DFT results

Task: estimate the r²SCAN+rVV10 result for amorphous Ti₁₇.₇Nb₁₃.₄O₆₈.₉ (remark: a learned potential made the glass).
Answer: material density 4.163 g/cm^3, Young's modulus E 87.765 GPa, average coordination number of the cations 5.568, average bond length 1.941 Å and formation energy per atom (E_form) -3.072 eV atom⁻¹

Task: estimate the r²SCAN+rVV10 result for amorphous SiC₁.₂₂₂ (density 2.660 g/cm³) (remark: a learned potential made the glass; the glass is under strong stress).
Answer: κ_min (Cahill-Pohl, 300 K) 1.6 W m-1 K-1, Cahill-Pohl minimum thermal conductivity at high temperature 2.5 W m-1 K-1, longitudinal sound speed c_L 10.3 km s⁻¹ and v_T 6.65 km s⁻¹